First-principles data

| Crystal | Space group | System | Method | Computed bandgap energy [eV] |
|---|---|---|---|---|
| LaAgCdP2 | P3m1 | on the lattice of LaAgCdAs2 | HSEsol | 1.24 |
| Mg2Hf4CN | P-3m1, #164 | using the Mg2Ti4CN cell parameters | r²SCAN | 0.00 |
| InAl3N3As | R3m, #160 | +0.75% equibiaxial strain in (0001) | LDA | 0.00 |
| BSiSbN4 | R3, #146 | using the BSiPN4 cell parameters | DD-RSH-CAM | 6.26 |
| Cs2TaNbO6 (cesium tantalum niobium oxide) | R3m, #160 | - | HSE | 4.14 |
| GaSiS | R-3m, #166 | - | HSE | 1.75 |
| CaRuCuSi2 (calcium ruthenium copper silicide) | I-4m2, #119 | - | PBEsol+DMFT | 0.00 |
| In3GaSbAs3 | R3m, #160 | - | GGA-PBEsol | 0.00 |